Formula	Space group	Method	Specific heat at constant volume at 298 K [J/(g K)]
α-Bi2O2(SeO3)	Aem2	r²SCAN+rVV10	0.281